Calculated properties

crystal & system & method & remark & ⁷¹Ga NMR quadrupolar coupling parameter C_Q [MHz] \\
\hline
amorphous InGaZnO4 (cooled at 3 K/ps) & Ga atom (bonded to 4 O at 1.80 to 1.89 Å), defect-free, quenched sample 2 & HSE06 on r²SCAN geometries & such values missed their lab check; a learned potential made the glass & 19.8 \\